Simulation summary

Crystal, Space group, Case, Method, r2SCAN-calculated energy of nondissociative adsorption of H2 [eV]
Ti4GeN3, "P6_3/mmc, no. 194", (10-13)-oriented surface, r2SCAN, -0.49
Ru2AuAl3 intermetallic, "Cmmm, no. 65", (100)-oriented surface, r2SCAN, -0.96
HfNi2Si2 (hafnium nickel silicide), "I4/mmm, no. 139", (103)-oriented surface, r2SCAN, -0.41
PdAu5Cd, Cm, (112) surface, r2SCAN, -0.16